DFT results

Crystal; Symmetry; Case; Functional; Remark; Result
Rb2Ca2H4ClF; I4/mmm, tetragonal; -; rVV10; -; bulk modulus 32 GPa
MgZnHgO3; P2/m, monoclinic; -2% uniaxial strain along [001]; GGA-PBEsol; doubtful; "relative permittivity εr (electronic contribution, averaged over directions) 6.244; n_avg (long-wavelength limit, mean over directions) 2.499"
CaMg2S3; P-3m1, trigonal; -; DFT-LDA; -; theoretical band gap 2.61 eV
NaBZrO4; I-4; -; LDA+U; -; mh* (harmonic average over directions) 2.895 m_e
ordered Sr1.5Ca0.5Bi3; C2, monoclinic; -; GGA-PBEsol; -; "mean nearest-neighbour (NN) distance of calcium for a coordination number of 8 3.430 Å; mean nearest-neighbour (NN) distance of strontium for a coordination number of 8 3.494 Å"
Ga2Al3BN2As4; Cm; -; GGA-PBEsol; -; DOS near EF (about ±0.4 eV) 0.100 states/eV per atom
Mg2AlB6; R-3m, rhombohedral; -; rSCAN; doubtful: it includes the strain energy of another functional's geometry; enthalpy of formation -0.19 eV/atom
GdSeF; P4/nmm, tetragonal; on the lattice of GdSF; PBEsol+U; -; net magnetic moment μ 2.33 μB per atom
In4AuSb5; I-4, tetragonal; -; GGA-PBEsol; -; cell volume per atom 33.4 Å^3/atom
Y2ZnAl3; P63/mmc; -; r²SCAN; -; electrical resistivity at 300 K 34.6 μΩ-cm
TiVSi; P4/nmm; +1% uniaxial strain along [100]; r²SCAN; without LO-TO splitting; highest Γ-point phonon frequency 413 cm⁻¹
Li2SrTiO4; I-42m, tetragonal; -; LDA+U; -; cell volume per atom 11.5 Å^3/atom